B4 F2 Mg1 O6 in P4_12_12, #92; r2SCAN+rVV10; magnetic moment 0.00 μB per atom
In1 Sb1 Sn2 in Pmma, #51; r2SCAN+rVV10; shear modulus of elasticity 19 GPa; Young's modulus E 50 GPa
Sm4EuNi3C in Cmcm; DFT-r2SCAN (remark: 4f moments left out; the magnetic order is undecided); magnetic moment 0.89 μB per atom
MgGe(OH)6 in P-1; HSE06+D3; formation energy from the elements -1.53 eV/atom
Ni2 Te3 Zr1 in P2_1/m, #11; r2SCAN+rVV10; volumetric mass density 6.83 g/cm^3; formation energy with respect to competing phases 22 meV per atom; atomisation energy per atom 4.47 eV/atom; total density of states (TDOS) at EF 0.69 per eV per atom
PrCoGa2 in Cmmm; DFT-r2SCAN; formation energy from the elements -0.51 eV/atom
pyrochlore Lu2V2O7, bands: r2scan, kelvin: 600; r2SCAN+DMFT on the frontier bands at 600 K, paramagnetic; computed electronic gap of the paramagnetic phase from dynamical mean-field theory applied to the frontier bands 2.0 eV; long-time local moment mz (frontier-band DMFT, PM phase) 1 μ_B
Mn8 Si1 in Fmm2, #42; DFT-r2SCAN; formation energy from the elements -0.07 eV/atom
MnHf3Te4 in P-3m1; r2SCAN+rVV10; formation energy from the elements -0.49 eV/atom
Al2BN3 in Pm; DFT-r2SCAN; cell volume per atom 9.9 Å³/atom
La2NiMnO6 in Cc; r2SCAN+U; cell volume per atom 12.0 Å³/atom
Ca1 Mg1 O4 V2 in R-3m, #166; r2SCAN+U; magnetic moment 0.00 μB per atom
Se2 Sr1 in I4/mcm, #140; DFT-r2SCAN; volumetric mass density 4.88 g/cm^3; atomisation energy per atom 3.85 eV/atom
Ba1 O5 Zn4 in Pmn2_1, #31; DFT-r2SCAN; cell volume per atom 13.2 Å³/atom
Al1 O4 V2 in I4_1md, #109; DFT-HSE06; magnetic moment 0.00 μB per atom
Lu2MnO4 in Pbca; r2SCAN+U; largest site-resolved magnetic moment 4.17 μ_B; Js 0.00 T; FM stabilisation energy against the most favourable competing order -23 meV per magnetic atom